Computed values

PBEsol+DMFT at 600 K with a fixed double counting, paramagnetic predicts that cubic ScCo2In (space group Fm-3m) (double counting: fixed, bands: pbesol, kelvin: 600) has a DMFT bandgap Eg in the PM phase of 0.0 eV, an effective mass enhancement from dynamical mean-field theory of 1.61, a DMFT-calculated electronic heat capacity coefficient per f.u. of 3.6 mJ/(mol K²), a largest screened local moment along one axis from paramagnetic DMFT of 0.26 μ_B and a largest single-axis instantaneous local moment from dynamical mean-field theory of 1.45 μ_B. PBEsol+DMFT at 600 K with a fixed double counting, paramagnetic predicts that Co2CrSi (space group Fm-3m) (double counting: fixed, bands: pbesol, kelvin: 600) has a DMFT bandgap Eg in the PM phase of 0.0 eV, a long-lived local magnetic moment (DMFT) of 2.69 μ_B and a DMFT instantaneous local magnetic moment of 3.11 μ_B. r²SCAN+DMFT at 600 K with a fixed double counting, paramagnetic predicts that tetragonal FeCoPd2As2 (space group P-4m2) (double counting: fixed, bands: r2scan, kelvin: 600) has a DMFT bandgap Eg in the PM phase of 0.0 eV, a largest screened local moment along one axis from paramagnetic DMFT of 0.73 μ_B and a largest single-axis instantaneous local moment from dynamical mean-field theory of 1.88 μ_B. r²SCAN+DMFT at 600 K, paramagnetic predicts that Sr2Mo2O7 (space group R3m) (double counting: following, bands: r2scan, kelvin: 600) has a DMFT bandgap Eg in the PM phase of 0.0 eV, a largest screened local moment along one axis from paramagnetic DMFT of 0.70 μ_B and a largest single-axis instantaneous local moment from dynamical mean-field theory of 1.69 μ_B.